Calculated properties

revPBE predicts that Ag3Hg (Pm-3m, No. 221) has a bulk modulus of 88 GPa.
MACE-MPA-0 (machine-learned potential) gives ScGaAl2O6 (R3, No. 146) a bulk modulus of 198 GPa.
PBEsol gives rocksalt indium(III) nitride a bulk modulus of 179 GPa. In experiments on it, the bulk modulus is 163 GPa (rock-salt, high-pressure phase, zero-pressure value, energy-dispersive XRD).
rev-vdW-DF2 predicts that zinc-blende GaSb (F-43m) has a bulk modulus of 43 GPa. In the lab, it shows a bulk modulus of 56.1 GPa (4-coordinated).